Simulation summary

compound; case; theory; remark; work function of the surface without the monolayer [eV]
bare Al(111); ordered monolayer of the sulfonic acid C4H10O3S (R-SO3H → RSO3* + ½ H2, R = butyl), 3.63 molecules per nm², 1 per cell; BEEF-vdW on rev-vdW-DF2 geometries; not checked against measurements; 4.29
clean Ir(111); ordered monolayer of the alkyne C10H18 (R-C≡CH → RCC* + ½ H2, R = octyl), 3.93 molecules per nm², 1 per cell; r2SCAN+rVV10 on rev-vdW-DF2 geometries; not checked against measurements; 5.63